Calculated properties

wurtzite AlN (space group P63mc), Mg on Al's site next to S on N's site, charge +1, spin 1/2, about Cs symmetry, nucleus: Al with 4 N at 1.86 to 1.96 Å, 1.96 Å from the atom with the most spin | DD-PBE0 on HSE06 geometries | ²⁷Al quadrupolar coupling constant 10.8 MHz | net unpaired spin inside the atomic Voronoi polyhedron 0.003 electrons
theta-alumina, nearest-neighbor $\mathrm{Mg_{Al}}$–$\mathrm{Si_{Al}}$ pair, charge +1, spin 1/2, on the Al site with 4 O at a mean 1.77 Å and the Al site with 6 O at a mean 1.93 Å, about C1 symmetry, nucleus: Al with 6 O at 1.87 to 1.96 Å, 1.96 Å from the atom with the most spin | r²SCAN on HSE06 geometries (remark: HSE06, which gave the structure, may spread the hole too far) | ²⁷Al quadrupolar coupling constant 3.43 MHz | net unpaired spin inside the atomic Voronoi polyhedron -0.006 electrons